Computed values

compound, symmetry, method, magnetic moment [μB/atom]
lithium nitridoferrate(II), "Immm, orthorhombic", optB86b-vdW, 0.3